compound, space group, system, method, remark, result, measured
Al3P2As, "P3m1, trigonal", +1.5% uniaxial deformation along [1-100], r2SCAN, -, "lowest optical phonon frequency at Γ (imaginary shown as negative) 83.57 cm-1; κ_l,avg (300 K) 57.19 W m⁻¹ K⁻¹; lattice contribution to the thermal conductivity normal to the c axis at 300 K 66.19 W m⁻¹ K⁻¹; lattice thermal conductivity parallel to c (300 K) 39.20 W m⁻¹ K⁻¹; average lattice thermal conductivity of the isotopically pure crystal at 300 K 57.19 W m⁻¹ K⁻¹", -
Tl3TaTe4, I-43m, -, LDA, -, lowest optical phonon frequency at Γ (imaginary shown as negative) 22.37 cm-1, -
Ca2SnF8, "C2/m, monoclinic", applied [010]–[001] shear of +1.5%, r2SCAN, -, lowest optical phonon frequency at Γ (imaginary shown as negative) 109.2 cm-1; ε_∞ (isotropic average) 2.166; direction-averaged n(0) 1.472, -
TiTe2, "P63/mmc, hexagonal", -, LDA, -, lowest optical phonon frequency at Γ (imaginary shown as negative) 27.58 cm-1, -
SrPbCu2O2Se2, P3m1, on the lattice of SrPbCu2O2S2, rVV10, -, lowest optical phonon frequency at Γ (imaginary shown as negative) 36.66 cm-1, -
Ti2Hf5C7, "R3m, rhombohedral", -, B3LYP, -, lowest optical phonon frequency at Γ (imaginary shown as negative) 42.71 cm-1, -
VB3, "R-3m, rhombohedral", -, PET-OMat-S (machine-learned potential), -, lowest optical phonon frequency at Γ (imaginary shown as negative) 328.9 cm-1, -
In5Ga2P5As2, "R3m, rhombohedral", -0.75% isotropic strain within the (0001) plane, PBEsol, -, lowest optical phonon frequency at Γ (imaginary shown as negative) 29.21 cm-1, -
NbCdBr4, C2/m, -, r2SCAN+D3(BJ), -, lowest optical phonon frequency at Γ (imaginary shown as negative) 49.05 cm-1, -
Na3LuBrCl5, "P1, triclinic", -, HISS, -, lowest optical phonon frequency at Γ (imaginary shown as negative) 57.62 cm-1, -
Ba2LaNbO6, C2/m, -, r2SCAN+D3(BJ), -, lowest optical phonon frequency at Γ (imaginary shown as negative) 65.36 cm-1; ε_∞ (isotropic average) 4.495; direction-averaged n(0) 2.120, -
MgCdO2, "I-42d, tetragonal", -, PET-MAD-S 1.6 (machine-learned potential), -, "lowest optical phonon frequency at Γ (imaginary shown as negative) 101.7 cm-1; κ_l,avg (300 K) 14.60 W m⁻¹ K⁻¹; lattice contribution to the thermal conductivity normal to the c axis at 300 K 14.81 W m⁻¹ K⁻¹; lattice thermal conductivity parallel to c (300 K) 14.19 W m⁻¹ K⁻¹; average lattice thermal conductivity of the isotopically pure crystal at 300 K 15.29 W m⁻¹ K⁻¹", -
Sr2ScTaO6, "I4/m, tetragonal", -, PBEsol, -, lowest optical phonon frequency at Γ (imaginary shown as negative) -51.32 cm-1; ε_∞ (isotropic average) 4.732; direction-averaged n(0) 2.175; birefringence Δn (n_e − n_o) 0.025, -
SrCu2P4, I4/mmm, -, PBEsol, -, lowest optical phonon frequency at Γ (imaginary shown as negative) 62.47 cm-1; basal-plane ρ_e-ph at 300 K 59.24 uOhm cm; phonon-limited resistivity along the c axis at 300 K 99.00 uOhm cm; electron-phonon coupling strength λ 0.605; electronic mean free path ℓ at 300 K 6.230 nm, -
chalcopyrite CuAlS2, "I-42d, tetragonal", -, PBEsol, -, "lowest optical phonon frequency at Γ (imaginary shown as negative) 81.56 cm-1; κ_l,avg (300 K) 7.738 W m⁻¹ K⁻¹; lattice contribution to the thermal conductivity normal to the c axis at 300 K 7.728 W m⁻¹ K⁻¹; lattice thermal conductivity parallel to c (300 K) 7.757 W m⁻¹ K⁻¹; average lattice thermal conductivity of the isotopically pure crystal at 300 K 7.768 W m⁻¹ K⁻¹", -
w-BN, P63mc, +0.5% biaxial strain in the (11-20) plane, PBEsol, -, "lowest optical phonon frequency at Γ (imaginary shown as negative) 466.9 cm-1; κ_l,avg (300 K) 672.9 W m⁻¹ K⁻¹; lattice contribution to the thermal conductivity normal to the c axis at 300 K 691.6 W m⁻¹ K⁻¹; lattice thermal conductivity parallel to c (300 K) 635.4 W m⁻¹ K⁻¹; average lattice thermal conductivity of the isotopically pure crystal at 300 K 1266 W m⁻¹ K⁻¹", "unstrained BN (cubic, F-43m): thermal conductivity 600 W/(m K) (polycrystal); unstrained BN (hexagonal, P63/mmc): thermal conductivity 400 W/(m K) (in the basal plane), thermal conductivity 1.7 W/(m K) (polycrystal, along c, 298 K, pyrolytic BN, textured)"
Co4Ni4AsP3, "I4mm, tetragonal", pressurized to 5 GPa, r2SCAN, -, lowest optical phonon frequency at Γ (imaginary shown as negative) 53.75 cm-1, -
CdNiOS, "P4/nmm, tetragonal", -, PBEsol, -, lowest optical phonon frequency at Γ (imaginary shown as negative) 30.35 cm-1, -
Hg2Zn2Se3Te, "Cm, monoclinic", +2.4% isotropic strain within the (001) plane, r2SCAN, -, lowest optical phonon frequency at Γ (imaginary shown as negative) 24.10 cm-1, -
GeSi5C5Sn, P3m1, at 20 GPa, r2SCAN, -, lowest optical phonon frequency at Γ (imaginary shown as negative) 66.43 cm-1, -
Mn3Ga, "Fm-3m, cubic", -, PBEsol, not the ground state, lowest optical phonon frequency at Γ (imaginary shown as negative) 197.3 cm-1, -
CaPtNiGa2, "I-4m2, tetragonal", -, HSEsol, -, lowest optical phonon frequency at Γ (imaginary shown as negative) 115.6 cm-1, -
FeS, "P63/mmc, hexagonal", -, r2SCAN, -, lowest optical phonon frequency at Γ (imaginary shown as negative) 36.47 cm-1, -
InAl3AsSb3, "P3m1, trigonal", -, PET-MAD-S 1.6 (machine-learned potential), -, lowest optical phonon frequency at Γ (imaginary shown as negative) 32.80 cm-1, -